Computed values

| formula | symmetry | method | Nb 4d orbital occupancy per atom | centre of gravity of the occupied Nb 4d states with respect to the Fermi energy [eV] | P 3p orbital occupancy per atom | centre of gravity of the occupied P 3p states with respect to the Fermi energy [eV] | Se 4p orbital occupancy per atom | centre of gravity of the occupied Se 4p states with respect to the Fermi energy [eV] |
|---|---|---|---|---|---|---|---|---|
| Nb3PSe3 | P63/m | r²SCAN | 4.3 | -3.02 | 3.6 | -4.13 | 4.3 | -3.92 |